ZnO (P63mc), wurtzite structure, in compression along [10-10], other stresses relaxed by GGA-PBEsol (remark: not checked against measurements) → theoretical compressive strength at the first true-stress peak 11.0 GPa, nominal compressive strain at the stress maximum 14 %